First-principles data

orthorhombic BaAgSi (space group No. 71), neutral missing Ba atom (v_{Ba}), 24-atom cell; TM; DOS within ~0.4 eV of EF: 0.585 states/eV per atom
YNb3Fe8 (space group P3m1), neutral Fe vacancy (next to 6 Fe, 3 Nb and 3 Y), 36-atom cell; r²SCAN; DOS within ~0.4 eV of EF: 0.852 states/eV per atom; spin polarisation near the Fermi level: 10.04 %; total magnetic moment per cell: 45.81 Bohr magnetons; highest spin moment of any atom: 2.661 Bohr magnetons
paramelaconite (Cu₄O₃), W on the Cu site (W_{Cu}) (4-fold site), 1 in 16; BEEF-vdW; DOS within ~0.4 eV of EF: 0.412 states/eV per atom; spin polarisation near the Fermi level: -11.35 %; total magnetic moment per cell: 2.573 Bohr magnetons; highest spin moment of any atom: 0.463 Bohr magnetons
Sn6Ge5Si (space group P3m1), Ga substituting for Ge (site 2 of 5), 1 in 15; PBEsol; DOS within ~0.4 eV of EF: 0.149 states/eV per atom
RuCo2Ni3Al6 (space group I4mm), neutral Co vacancy (14-fold site), 24-atom cell; rev-vdW-DF2; DOS within ~0.4 eV of EF: 0.490 states/eV per atom; total magnetic moment per cell: 0.004 Bohr magnetons; highest spin moment of any atom: 0.003 Bohr magnetons
Hf2Mn3Ga (space group P63/mmc), Pb substituting for Ga, 1 in 6; r²SCAN; DOS within ~0.4 eV of EF: 0.861 states/eV per atom
tetragonal FeIr₃ (space group No. 123), Pd on the Fe site (Pd_{Fe}), 1 in 8; HISS; DOS within ~0.4 eV of EF: 0.624 states/eV per atom; spin polarisation near the Fermi level: -1.21 %; highest spin moment of any atom: 3.765 Bohr magnetons
monoclinic Ag₅F₆ (space group No. 12); HISS; DOS within ~0.4 eV of EF: 0.275 states/eV per atom